First-principles data

Crystal & Space group & Method & Shear modulus [GPa] & Young's modulus [GPa] \\
\hline
Mg$_2$V$_4$O$_9$ & #15 & r2SCAN+U & 87.2 & 226 \\